Calculated properties

Calculations on a Ga atom (neighbours O at 1.82, 1.86, 1.90 and 1.94 Å; nearest metal Ga at 2.94 Å; 2.2 Å from the defect) at an O vacancy (charge +2; the missing O was bonded to 3 Ga; nearest metals Ga at 2.2 Å, Ga at 2.3 Å, Ga at 2.4 Å, Ga at 2.9 Å and Ga at 3.3 Å) in amorphous ternary oxide containing gallium and zinc in a mole ratio of 5 to 1 with HSE06 ΔSCF on r2SCAN geometries (remark: not checked against measurements; a learned potential made the glass; without the cell's charged background, about 0.2 eV higher per unit of positive charge) yield a core-level Ga 2p binding-energy shift (relative to its element's mean in the defect-free film) of 0.57 eV.
Calculations on a Ga atom (neighbours O at 1.92, 1.94, 2.00 and 2.01 Å; H at 1.56 Å; nearest metal Ga at 2.89 Å; 1.56 Å from the defect) at interstitial H (charge -1; as H on metal; nearest metals Ga at 1.6 Å, In at 2.5 Å, Ga at 2.7 Å, Ga at 2.8 Å and In at 3.5 Å) in amorphous ternary oxide containing indium and gallium in a mole ratio of 1 to 2 with HSE06 ΔSCF on r2SCAN geometries (remark: not checked against measurements; a learned potential made the glass; usually not the lowest form at this charge; includes a lasting rearrangement of the glass; without the cell's charged background, about 0.2 eV higher per unit of positive charge) yield a core-level Ga 2p binding-energy shift (relative to its element's mean in the defect-free film) of -0.50 eV.
With r2SCAN ΔSCF, we obtain for a Ga atom (with a share of the trapped electrons; neighbours O at 1.86, 1.89 and 1.92 Å; nearest metal In at 2.62 Å; 2.09 Å from the defect) at an O vacancy holding one H (charge -1; as H on metal; the missing O was bonded to 2 In, 1 Ga and 1 Zn; nearest metals Ga at 2.1 Å, In at 2.1 Å, Zn at 2.5 Å, In at 2.5 Å and In at 3.6 Å) in amorphous In-Ga-Zn oxide (In:Ga:Zn = 3:2:1) (remark: not checked against measurements; a learned potential made the glass; metals trap two of the electrons, and in HSE06 such forms are almost never as stable as charge +1; includes a lasting rearrangement of the glass; without the cell's charged background, about 0.2 eV higher per unit of positive charge) a core-level Ga 2p binding-energy shift (relative to its element's mean in the defect-free film) of -0.21 eV.
With HSE06 ΔSCF on r2SCAN geometries, we obtain for a Ga atom (with a share of the trapped electrons; neighbours O at 1.87, 1.89 and 1.99 Å; nearest metal Zn at 2.40 Å; 1.77 Å from the defect) at an O vacancy with one H 3.8 Å away (charge -1; as H on metal; the missing O was bonded to 2 Ga and 1 Zn; the metals nearest to the vacant site are Zn at 1.7 Å, Ga at 1.8 Å, Zn at 2.1 Å, Zn at 2.4 Å and Zn at 2.8 Å) in amorphous Ga-Zn oxide (Ga:Zn = 1:2) (remark: not checked against measurements; a learned potential made the glass; metals trap two of the electrons, and in HSE06 such forms are almost never as stable as charge +1; without the cell's charged background, about 0.2 eV higher per unit of positive charge) a core-level Ga 2p binding-energy shift (relative to its element's mean in the defect-free film) of -0.44 eV.